First-principles data

Formula  Space group  expt.  Functional  Result
cubic K₂HfWO₆  Fm3̄m, cubic  -  HSE  calculated E_g 3.46 eV
β-Ga₂Se₃  Cc, monoclinic  Ga2Se3 (cubic, F-43m): formation enthalpy -408.8 kJ/mol, or -0.8474 eV/atom (298 K)  DFT-LDA  formation energy from the elements -0.55 eV atom⁻¹
tetragonal K₂TeO₄  I4̄2m, tetragonal  -  SCAN+rVV10  calculated E_g 3.50 eV
orthorhombic Cd₃Hg₂STe₄  Imm2, orthorhombic  -  PET-OMAD-S (machine-learned potential)  G_Hill 13.39 GPa; Hill Young's modulus E_H 36.42 GPa; Hill-averaged Poisson ratio 0.360; speed of sound (longitudinal, polycrystalline) 3.046 km s⁻¹; polycrystalline shear wave velocity 1.426 km s⁻¹; θ_D from the mean sound velocity 150.1 K